Calculated properties

r²SCAN+rVV10 gives the Ga4GeSb2Te (110) surface (I-42m, no. 121) a surface energy σ of 0.7 J/m². r²SCAN gives the Co7Ge (001) surface (C2/m, no. 12) a surface energy σ of 1.6 J/m². r²SCAN predicts that the Mg3Co2Ga7 (110) surface (C2/c, no. 15) (ISPIN = 1) has a surface energy σ of 1.1 J/m². r²SCAN gives the (112) surface of La12Cu11Sb16 (P-4) a surface energy σ of 0.9 J/m². r²SCAN predicts that the Li10Lu10O19 (21-1) surface (C2, no. 5) has a surface energy σ of 1.0 J/m². r²SCAN predicts that the FeNiAl2 (210) surface (Fm-3m, no. 225) has a surface energy σ of 2.2 J/m². r²SCAN predicts that the (011) surface of Mo3Ni20B6 (Imm2) (no spin) has a surface energy σ of 2.4 J/m². r²SCAN gives the La7Ti8Sb8AsO48 (10-11) surface (P3, no. 143) (remark: may be polar) a surface energy σ of 1.0 J/m².